gallium substituting for aluminum near the interface of amorphous Al$_{2}$O$_{3}$ on amorphous InGaZn$_{4}$O$_{7}$, 1.8 Å into the amorphous Al2O3 from interface 2, at a site bonded to 5 O
functional: TASK
remark: one site in one model; one charge is only metastable; the glass itself may hold the carrier; involves a charge at which the stack's own anions bond to each other; not converged with the cell's size; the same calculation in HSE06 missed its lab check
ε(+2/0) − E$_{VBM}$, a-InGaZn$_{4}$O$_{7}$: -0.48 eV

tungsten substituting for hafnium near the interface of amorphous HfO$_{2}$ on amorphous InGaZn$_{4}$O$_{7}$, 0.6 Å into the amorphous HfO2 from interface 1, at a site bonded to 5 O
functional: HISS
remark: one site in one model; the same calculation in HSE06 missed its lab check
ε(+2/+1) − E$_{VBM}$, a-InGaZn$_{4}$O$_{7}$: 3.25 eV